Calculated properties

Compound & System & Theory & Remark & Result \\
\hline
CH2CH2OH adsorbed on Cl-precovered Ir(111) with 7.8 Cl atoms per nm² & 1.03 nm² cell & rev-vdW-DF2 & this method missed its lab check on clean surfaces; the layer rearranges into a higher form than its reference, and a lower one may exist; the search may have missed a lower arrangement of the layer & formation energy taking CH4(g), H2O(g) and H2(g) as reference states 2.03 eV; change in adsorption energy relative to the clean surface (positive = weaker binding) 0.88 eV \\
adsorbed SiH3SiH2 on the silicon-terminated (110) surface of Mo3Si already bearing 3.0 CO per square nanometer & 1.35 nm² cell & RPBE//rev-vdW-DF2 & the same calculation in rev-vdW-DF2 missed its lab check on clean surfaces; an adsorbate has partly split & formation energy relative to SiH4(g) and H2(g) -1.00 eV; change in adsorption energy relative to the clean surface (positive = weaker binding) 0.08 eV \\
CHOH on Ru(0001) with 1.3 cod nm⁻² preadsorbed & 1.59 nm² cell, cod: 1,5-cyclooctadiene & RPBE//rev-vdW-DF2 & the same calculation in rev-vdW-DF2 missed its lab check on clean surfaces; an adsorbed state may be short-lived & formation energy taking CH4(g), H2O(g) and H2(g) as reference states 2.15 eV \\
NH2NH on CH2CHCH2/Mo(321) at a precoverage of 2.7 CH2CHCH2/nm² & 1.11 nm² cell & RPBE//rev-vdW-DF2 & the same calculation in rev-vdW-DF2 missed its lab check on clean surfaces & formation energy relative to NH3(g) and H2(g) 1.54 eV; change in adsorption energy relative to the clean surface (positive = weaker binding) 1.01 eV \\
fluorine interstitial (F_i) in amorphous InGaZnO4 & at a site where it rests at charge -1 as a fluoride ion, with F bonded to Zn at 1.98 Å, Zn at 2.10 Å, Zn at 2.28 Å, Fermi level at the conduction band minimum, against ½F2 & HSE06 (relaxed in HSE06) & a learned potential made the glass; not checked against measurements; one site in one model & charged-state formation energy (q = -1) -3.45 eV \\
V_O filled by one H in amorphous In-Nb-O, In:Nb = 5:1 & mean over sites, Fermi level at the conduction band minimum, against ½O2 and ½H2 & HSE06 (relaxed in HSE06) & a learned potential made the glass; not checked against measurements; single trapped electrons weren't searched, and may be lower in hybrids; some of its traps are shallow in r2SCAN, and may ionise in a larger cell & charged-state formation energy (q = -1) 4.37 eV \\
an O vacancy near the interface of amorphous La2O3 on amorphous HfO2 & 1.2 Å into the amorphous HfO2 from interface 2, at a site bonded to 3 Hf + 1 La, Fermi level at the VBM of amorphous La2O3, against O2 molecules & HISS & one site in one model; a lower structure may be missing; not checked against measurements & ΔHf (q = +2) -2.42 eV \\
an N vacancy near the interface of Si3N4 on GaN(1-100) & 1.6 Å into the GaN from interface 2, at a site bonded to 4 Ga, Fermi level at the VBM of GaN, against N2 molecules & HISS & one site in one model; a charge may be bound only by the small cell; not checked against measurements & ΔHf (q = -3) 16.52 eV \\